| Compound | Functional | Remark | Defect segregation energy, E_seg, from the NiAl bulk to the boundary (negative for attraction) [eV] |
|---|---|---|---|
| diffusion of the pair of substitutional Cu and a vacancy on Ni sites along the Σ5 (210)[001] symmetric tilt grain boundary in CsCl-type NiAl | DFT-r2SCAN | not checked against measurements | -0.35 |